| crystal | symmetry | theory | remark | result |
|---|---|---|---|---|
| magnesium cobalt vanadium oxide Mg2CoV2O8 | Cmce, orthorhombic | DFT-HSE06 | - | theoretical Eg (direct) 3.71 eV |
| UO2(C2O4)·3H2O | P21/c | DFT-HSE06 | - | theoretical Eg (direct) 4.33 eV; theoretical Eg (with SOC) 4.08 eV; theoretical minimum vertical band gap in the presence of SOC 4.08 eV |
| MnS3O9 | Cc, monoclinic | DFT-HSE06 | - | theoretical Eg (direct) 3.29 eV |
| strontium palladium americium oxide Sr2PdAmO6 | P21/c, monoclinic | DFT-HSE06 | - | theoretical Eg (direct) 1.84 eV |
| NaBaIrH6 | F-43m | DFT-HSE06 | - | theoretical Eg (direct) 4.58 eV; theoretical Eg (with SOC) 4.18 eV; theoretical minimum vertical band gap in the presence of SOC 4.27 eV |
| magnesium nickel oxide MgNi2O3 | Immm, orthorhombic | DFT-HSE06 | - | theoretical Eg (direct) 4.98 eV |
| C8H20N6NiS2 | P-1, triclinic | DFT-HSE06 | - | theoretical Eg (direct) 3.62 eV; theoretical Eg (with SOC) 3.61 eV |
| rubidium platinum selenide RbPt2Se3 | R-3m, rhombohedral | DFT-HSE06 | - | theoretical Eg (direct) 1.68 eV; theoretical Eg (with SOC) 1.53 eV; theoretical minimum vertical band gap in the presence of SOC 1.53 eV |
| K3Pm2TmSe6 | C2/m | DFT-HSE06 | 4f levels left out | theoretical Eg (direct) 3.16 eV |
| Sb2SeBr | R-3m, rhombohedral | DFT-HSE06 | - | theoretical Eg (direct) 0.21 eV; theoretical Eg (with SOC) 0.00 eV |
| strontium manganese uranium oxide Sr2MnUO6 | P21/c, monoclinic | r2SCAN+U | - | theoretical Eg (direct) 1.24 eV; theoretical Eg (with SOC) 1.15 eV |
| FrAlF4·2H2O | C2/c | DFT-HSE06 | - | theoretical Eg (direct) 8.31 eV; theoretical Eg (with SOC) 8.15 eV; theoretical minimum vertical band gap in the presence of SOC 8.27 eV |
| AuRu(SO4)2 | P-1, triclinic | DFT-r2SCAN | - | theoretical Eg (direct) 0.76 eV; theoretical Eg (with SOC) 0.75 eV |
| BaMn2(PO4)2 | C2 | DFT-HSE06 | - | theoretical Eg (direct) 4.61 eV |
| bismuth gold indium selenide BiAuIn4Se8 | R3m, rhombohedral | DFT-HSE06 | - | theoretical Eg (direct) 0.57 eV; theoretical Eg (with SOC) 0.25 eV; theoretical minimum vertical band gap in the presence of SOC 0.50 eV |
| InSiS3 | P-31m, trigonal | DFT-HSE06 | - | theoretical Eg (direct) 2.93 eV; theoretical Eg (with SOC) 2.12 eV |
| Li2NiMnTi2O8 | C2/m, monoclinic | DFT-HSE06 | - | theoretical Eg (direct) 2.79 eV |
| bismuth gold oxide BiAuO3 | Cmcm, orthorhombic | DFT-r2SCAN | - | theoretical Eg (direct) 0.61 eV; theoretical Eg (with SOC) 0.12 eV |
| C10H8Br2CdCl2N2 | P21/c, monoclinic | DFT-HSE06 | - | theoretical Eg (direct) 4.47 eV; theoretical Eg (with SOC) 4.14 eV |
| La2GeS5 | P21/c, monoclinic | DFT-HSE06 | - | theoretical Eg (direct) 3.18 eV; theoretical Eg (with SOC) 3.01 eV |
| calcium manganese oxide Ca2MnO4 | I4/mmm, tetragonal | r2SCAN+U | - | theoretical Eg (direct) 1.40 eV |
| zinc iron oxide Zn3FeO4 | Amm2, orthorhombic | DFT-HSE06 | - | theoretical Eg (direct) 0.56 eV |
| C10H16Cl4CuN2 | P1, triclinic | DFT-HSE06 | - | theoretical Eg (direct) 3.05 eV |
| calcium plutonium selenide CaPu2Se4 | I-42d, tetragonal | DFT-HSE06 | - | theoretical Eg (direct) 2.22 eV |